Calculated properties

Calculations on the formation of HCO* and H* from HCHO* on the Mo(110) slab with EtCp preadsorbed at a surface density of 2.3 nm⁻² (1.75 nm² surface supercell) with harmonic transition-state theory on optB88-vdW//rev-vdW-DF2 (remark: the same calculation in rev-vdW-DF2 missed its lab check on clean surfaces' barriers) yield a log10 of the rate constant of the forward reaction in s⁻¹ at 200 °C of 6.8, a log10 of the rate constant of the forward reaction in s⁻¹ at 300 °C of 7.9, a log10 of the rate constant of the forward reaction in s⁻¹ at 400 °C of 8.7 and a log10 of the reverse rate constant in s⁻¹ at 300 °C, per site at unit coverages of 4.2.
With HSE06 on r2SCAN geometries, we obtain for an O atom (bonded to 3 In and 1 Zn; 3.37 Å from the defect) at an O vacancy (charge 0; the missing O was bonded to 3 In and 1 Zn; nearest metals In at 2.1 Å, In at 2.1 Å, Zn at 2.6 Å, In at 2.9 Å and Zn at 3.7 Å) in amorphous In-Ga-Zn-O (In:Ga:Zn = 10:1:1) (remark: such values missed their lab check; a learned potential made the glass) a ¹⁷O quadrupolar coupling constant C_Q of 3.27 MHz.
With HSE06 ΔSCF on r2SCAN+rVV10 geometries, we obtain for a Mo atom (in a molecule with no bond to the surface; bonded to 12 C) of intact adsorbed Mo(C6H6)2 on amorphous Al₂O₃ surface with OH at an areal density of 7.2 nm⁻² (at a coverage of 0.90/nm²) (remark: its lab check passed, but had no case like this; one small patch, and a learned potential made the glass; the surface is metastable, as it has a lower form; its calibration, in a metal, may not carry over; less sure for a transition metal in a compound) a Mo 3d5/2 binding energy (referenced to the vacuum level of the adsorbate-free surface, calibrated to one measured line) of 231.99 eV.
With HSE06 ΔSCF on r2SCAN geometries, we obtain for an In atom (neighbours O at 2.06, 2.10, 2.15, 2.17 and 2.29 Å; nearest metal Ga at 2.96 Å; 3.76 Å from the defect) at an O vacancy (charge +2; the missing O was bonded to 3 Ga; nearest metals Ga at 2.0 Å, Ga at 2.2 Å, Ga at 2.3 Å, Ga at 3.2 Å and In at 3.5 Å) in indium gallium oxide (amorphous, 1 In per 1 Ga) (remark: not checked against measurements; a learned potential made the glass; without the cell's charged background, about 0.2 eV higher per unit of positive charge) an In 3d BE shift vs. mean In BE of the defect-free film of 0.19 eV.
Calculations on an O vacancy with added H near the interface of SiO2 on the polar faces of 4H-SiC (0.7 Å into the amorphous SiO2 from interface 2, the C face, (000-1), of 4H-SiC against SiO2) with DFT (r2SCAN) (remark: one site in one model; not checked against measurements) yield a H binding energy, interstitial reference 7.0 Å into the 4H-SiC (positive = bound), p-type limit with E_F at the 4H-SiC VBM of 2.04 eV, a dissociation energy to interstitial H 7.0 Å inside the 4H-SiC, Fermi level at the middle of the 4H-SiC band gap of 2.40 eV and an E_b (positive = bound) vs. H_i at 7.0 Å depth in 4H-SiC, E_F = E_CBM of 4H-SiC of 1.61 eV.
Calculations on an extra Mo atom in amorphous Ge2As3Se5 (charge +3, Fermi level at mid-gap, mean over cells' lowest sites) with DD-PBE0 on r2SCAN geometries (remark: not checked against measurements; a learned potential made the glass; the guest binds to a flaw of the glass in some cells) yield a solution energy relative to a free Mo atom of -3.75 eV.
With r2SCAN with HSE06 band edges, we obtain for the F_As defect in luzonite-type Ga₀.₇₅Al₀.₂₅As (alloy with ordered site occupancies) a zero-phonon line energy E_ZPL for capture of a hole by the defect with charge +1 of 0.88 eV, a relaxation energy for hole capture in charge state +1 of 0.68 eV, a ⟨ħω⟩ (h⁺ capture, initial q = +1) of 16 meV, a lower bound on the Huang–Rhys factor S for hole capture in charge state +1 of 41.1 and a classical hole capture barrier from the configuration coordinate diagram (initial charge +1) of 0.02 eV.
Calculations on the aqueous reaction of water with the SiGe model cluster SiH₂(GeH₃)-OH that breaks the Si–O bond (+3 explicit H2O, pure H2O, associative) with r2SCAN-D4/SMD//B3LYP-D4 (remark: this method missed its lab check; in ωB97M-V/SMD it lies below a neighboring minimum, so is no barrier from that side) yield a Gibbs energy change at 25 °C on going from the separated reactants to transition state 1 (Si-O formation accompanied by 2 H transfers) of 76.7 kJ mol⁻¹ and a free energy of the second transition state (Si–O bond breaking and 2 hydrogen transfers) with respect to the isolated reactants at 25 °C of 76.3 kJ mol⁻¹.
With r2SCAN+rVV10 with HSE06 band edges, we obtain for Bi on Se's site in Ge4SeS3 (P-1) (an ordered alloy, in the growth that favours it most, with chemical potentials relative to the elements of -0.37 eV for Bi and -0.48 eV for Se) (remark: not checked against measurements) an E_form at the VBM (q = 0) of 2.01 eV, an E_form at the VBM (q = -1) of 2.57 eV and a defect formation energy with E_F halfway between the VBM and CBM of 1.76 eV.
Calculations on an In atom (with a share of the trapped electrons; neighbours O at 2.15, 2.23, 2.26, 2.29 and 2.33 Å; nearest metal In at 3.05 Å; 2.22 Å from the defect) at an O vacancy holding one H (charge -1; as H on metal; the missing O was bonded to 4 In; nearest metals In at 1.9 Å, In at 2.2 Å, In at 2.4 Å, In at 2.4 Å and In at 3.4 Å) in amorphous In2O3 with r2SCAN ΔSCF (remark: not checked against measurements; a learned potential made the glass; it may ionize in a larger cell; metals trap two of the electrons, and in HSE06 such forms are almost never as stable as charge +1; includes a lasting rearrangement of the glass; without the cell's charged background, about 0.2 eV higher per unit of positive charge) yield an In 3d BE shift vs. mean In BE of the defect-free film of -0.66 eV.
With RPBE//r2SCAN+rVV10, we obtain for the reaction Hf(CH3)* + 3 F* → Hf vacancy + HfF3(CH3)(g) at a top Hf atom (originally bonded to 6 F) on (1̄11) HfF₄ (surface unit cell of 1.78 nm²) (remark: not checked against measurements) a desorption energy of the etching product of 0.97 eV.
Calculations on one Cl atom captured by the C monovacancy in Ta₂C (No. 164) (nearest neighbors of Cl: 6 Ta) with DFT (r2SCAN) (remark: rough, from a coarse k-mesh) yield a trace of the relaxation volume tensor of 8.5 Å³.
With hybrid DFT (HSE06), we obtain for In_Hf point defect close to the interface of amorphous HfO₂ on amorphous InGa₃Zn₂O₈ (z = 0.6 Å into a-HfO₂ (z = 0 at interface 2), bonding neighbors: 6 O) (remark: one site in one model; this method missed its lab check) an isotropic 17O hyperfine splitting constant of the atom bearing the most spin density, in the 0 charge state of -64.9 MHz.
With DFT (r2SCAN), we obtain for the Ga_Al defect in Al (No. 225) (remark: not checked against measurements) a solution energy of Ga relative to bulk Ga of 0.21 eV.
With rev-vdW-DF2, we obtain for an ordered monolayer of the carboxylic acid C8H8O2 (R-COOH → RCOO* + ½ H2, R = benzyl) on bare (100)-oriented copper surface (remark: not checked against measurements; a small difference, which magnifies errors) a reaction energy ΔE_r per molecule inserted into the monolayer (from 3.94 to 4.51 molecules/nm², negative if downhill) of -1.0 eV and a reaction energy ΔE_r per molecule inserted into the monolayer (from 4.51 to 5.26 molecules/nm², negative if downhill) of 0.0 eV.
With HISS, we obtain for a Ge vacancy near the SiO₂/Si₀.₇₅Ge₀.₂₅(001) interface (Si₀.₇₅Ge₀.₂₅ strained to Si) (Si₀.₇₅Ge₀.₂₅ side of interface 2, d = 4.7 Å, NN = 1 Ge + 3 Si) (remark: one site in one model; one charge is only metastable; the same calculation in HSE06 missed its lab check) an energy of the +2/+1 transition level relative to the valence-band edge of Si₀.₇₅Ge₀.₂₅ of -0.32 eV.
With r2SCAN molecular dynamics, we obtain for one impact of a neutral 25 eV H atom on NH₂- and NH-containing a-Si₃N₄ in a rearranged atomic configuration (normal incidence, impact line 1.12 Å from a N atom 4.2 Å below the top and 0.41 Å from a Si atom 5.2 Å below the top, slab at 0 K) (remark: one trajectory, not a mean; a learned potential made the glass) a smallest projectile–H internuclear distance during the collision of 1.54 angstrom, a smallest projectile–N internuclear distance during the collision of 0.83 angstrom, a smallest projectile–Si internuclear distance during the collision of 0.78 angstrom, a maximum Si recoil energy in the slab of 1.75 eV, a maximum N recoil energy in the slab of 0.45 eV and a maximum H recoil energy in the slab of 0.16 eV.
With harmonic transition-state theory on r2SCAN+rVV10//rev-vdW-DF2, we obtain for CH₃CH₂OH* → CH₃CHOH* + H* on Ru(0001) with 1.3 1,5-cyclooctadiene molecules per nm² preadsorbed (1.59 nm² cell, cod: 1,5-cyclooctadiene) (remark: the same calculation in rev-vdW-DF2 missed its lab check on clean surfaces' barriers; any barrier to entering the layer is left out) a log10 of the reactive uptake coefficient at 300 °C, excluding site blocking by the layer of -2.9.
With rev-vdW-DF2//r2SCAN+rVV10, we obtain for the etch step (*Si)GeCl3 + HF(g) + H2O(g) → *SiH + GeCl3F(g) + H2O(g) (HF breaking the last Ge-Si back bond, with H2O as the proton's relay) on slab of Si(111) whose top-layer atoms are each capped with one H (1.15 nm² supercell) (remark: r2SCAN+rVV10 missed its lab check on barriers) an E(TS) − E(adsorbed reactants) of 2.56 eV, a saddle-point energy relative to the separated-reactant asymptote of 1.76 eV and a backward barrier from the surface-bound products of 1.80 eV.
With DFT (r2SCAN), we obtain for copper at the Σ5 (001) twist grain boundary in face-centered cubic rhodium (solute swapped for a Rh atom 1.1 Å from the plane of the boundary, one per 0.72 nm² of boundary area) (remark: this method missed its lab check) a solute segregation energy, referenced to a substitutional site in bulk Rh (negative values favour segregation) of -0.21 eV.
Calculations on the short-circuited W(110)/Pca2_1-Hf₀.₅Zr₀.₅O₂(001)/W(110) heterostructure (8 cation planes thick, ordered alloy, bcc W strained to fit the film, abrupt single-domain model, polarization counted from cubic fluorite, with Al in place of all the outermost cations and 1/2 O removed for each outermost cation at its top interface, at the bottom electrode) with RPBE on r2SCAN+rVV10 geometries (remark: the same calculation in r2SCAN+rVV10 missed its lab check; includes any change in the interface's bonding) yield a Φ_n(P away from electrode) − Φ_n(P toward electrode) of -0.50 eV.
With HISS, we obtain for HfO₂/GaAs(110) interface with a nearby arsenic vacancy (at 5.0 Å into GaAs off interface 1, the GaAs (110) upper face bordering HfO₂, with bonds to 4 Ga) (remark: one site in one model; the defect moves or rebonds away from this site; the same calculation in HSE06 missed its lab check) an energy of the -1/-3 transition level relative to the valence-band edge of GaAs of 1.06 eV.
With transition-state theory with Eckart tunneling on ωB97M-V//ωB97X-D3(BJ), we obtain for the gas-phase protolysis Ti(CH3)Cl3 + N2H4 → Ti(NH2NH)(CH3)Cl2 + HCl (remark: this method missed its lab check on rates) a log₁₀[k_∞(100 °C)/(cm³ molec⁻¹ s⁻¹)] of -15.8, a log₁₀[k_∞(200 °C)/(cm³ molec⁻¹ s⁻¹)] of -15.5, a log₁₀[k_∞(300 °C)/(cm³ molec⁻¹ s⁻¹)] of -15.3 and a log₁₀[k_∞(400 °C)/(cm³ molec⁻¹ s⁻¹)] of -15.2.
With binary-encounter-Bethe (BEB) theory on G0W0 levels//ωB97X-D3(BJ), we obtain for gaseous Au(PH3) (name: (phosphine)gold) (remark: not checked against measurements) a total electron ionization cross section at 8 eV of 0.416 Å², a total electron ionization cross section at 10 eV of 0.940 Å², a total electron ionization cross section at 12 eV of 1.96 Å², a total electron ionization cross section at 15 eV of 3.65 Å², a total electron ionization cross section at 20 eV of 6.52 Å² and a total electron ionization cross section at 30 eV of 10.0 Å².
With rev-vdW-DF2, we obtain for BH₃ on the (111) surface of iridium precovered with 7.8 chlorine atoms per nm² (1.03 nm² surface supercell) (remark: this method missed its lab check on clean surfaces; the layer rearranges into a higher form than its reference, and a lower one may exist; the search may have missed a lower arrangement of the layer) an E_ads (negative if bound) of -1.84 eV and a weakening of adsorption relative to the clean surface (positive if weaker) of 0.95 eV.
Calculations on the surface step Si₂Cl₆* → SiCl₂SiCl₃* + Cl* on the Ni termination of δ-Ni₂Si(100) (cell axes b < a < c) covered beforehand with 3.8 CO per nm² (1.05 nm² surface supercell) with optB88-vdW//rev-vdW-DF2 (remark: the same calculation in rev-vdW-DF2 missed its lab check on clean surfaces' barriers; the layer rearranges into a higher form than its reference, and a lower one may exist; DFT didn't follow the whole path) yield a barrier height from the adsorbed reactant to the transition state of 0.45 eV.
With r2SCAN on HSE06 geometries, we obtain for Rh on Si's site in 3C-SiC (F-43m) (3C polytype, charge -1, spin 1, about Cs symmetry, nucleus: C with 4 Si at 1.88 to 1.90 Å, 4.76 Å from the atom with the most spin, mean of 4 alike, the lower in isotropic coupling's size of 2 such) (remark: the ground state is unsure) a Voronoi atomic spin population ρ of 0.008 electrons.
Calculations on Li-doped CdTe (F-43m, 4.5×10²⁰ cm⁻³, 3.12% of Cd sites substituted) (periodically arranged neutral impurities, cell dimensions from r2SCAN+rVV10 for the undoped crystal, no spin-orbit interaction) with LAK on r2SCAN geometries (remark: not checked against measurements) yield a doped-to-undoped band velocity ratio at the Fermi surface, corrected for supercell band folding of 0.97, a spectral weight retained by the unfolded band at E_F of 98 %, a lithium admixture in the band at the Fermi energy of 0.2 % and a contribution of the replaced host atom to the band at the Fermi surface before doping of 0.5 %.
Calculations on one additional F atom incorporated in an amorphous WN matrix (in one cell, at the highest saddle of the easiest endless path, with nearby atoms W 1.99, W 2.13, W 2.14, N 2.26, N 2.27 Å away, without zero-point energy) with PBEsol on rescaled r2SCAN geometries (remark: not checked against measurements; a cell of the glass isn't fully settled; the settled glass's own saddles weren't calculated, which makes the barrier unsure; for H in metallic glasses such barriers are mostly above the measured ones; a learned potential made the glass) yield an activation energy of permeability (per atom, from F₂ gas) of -0.03 eV.
With r2SCAN+rVV10, we obtain for the reaction GaCl2* + H* → GaCl* + HCl(g) (elimination from an adsorbed fragment; the group's Cl leaves with the other site's H) at two bonded surface atoms (In-H and N-GaCl2) on otherwise clean InN(10-10) (1.61 nm² cell) (remark: the saddle covers only part of the step; the surface rearranged as it relaxed) a ZPE contribution to the activation energy of -0.02 eV.
With r2SCAN + T-matrix and Boltzmann transport, we obtain for the Ru_C defect in cubic diamond (C) (q = +1, S = 1/2, n_def = 1 × 10²⁰ cm⁻³, no scattering by free electrons or holes) (remark: this method missed its lab check on dopants that give free carriers; leaves out scattering by the defect's spin or reorientation; rough, as its electronic state depends on the k-points; sensitive to a small gap between the defect's levels) a drop in κ_lat at T = 300 K of 80 % and a 1/κ_defective − 1/κ_pristine at 300 K of 1.7 m K/kW.
With r2SCAN+rVV10 + harmonic transition-state theory on rescaled r2SCAN geometries and vibrations, we obtain for Cᵢ diffusion in Ta₅N₆ (No. 193) (stable site: C in place of N, N pushed out, fastest path inside the (001) plane, 1 bar partial pressure of both CH₄ and H₂, dilute, no compound forming) (remark: not checked against measurements; the real crystal is probably full of vacancies, unlike this ideal one) a base-10 logarithm of the permeability in atoms per meter per second at 100 °C of -77.7, a base-10 logarithm of the permeability in atoms per meter per second at 400 °C of -30.4 and a base-10 logarithm of the permeability in atoms per meter per second at 800 °C of -8.2.